Computed values

formula & space group & system & method & remark & (2+/+) thermodynamic transition level above the valence band edge [eV] & (2+/+) thermodynamic transition level below the conduction band edge [eV] \\
\hline
InGaZnO₄ & P2/m & (W_In–Oᵢ) defect complex, cations ordered, In site, first shell of 6 O with mean distance 2.19 Å, m_tot = 1 μB at q = +2 and 0 μB at q = +1, metastable (not lowest-energy) state at q = +1 & DD-r2SCAN & one charge is never the lowest (negative U) & 1.78 & 2.31 \\